Calculated properties

Within MACE-MPA-0 (machine-learned potential), alpha-AlH₃ (-2.4% biaxial strain in the (0001) plane) is found to have an E_strain of 2.602 meV/atom and an avg. in-plane stress (+ = tension) of -2.074 GPa.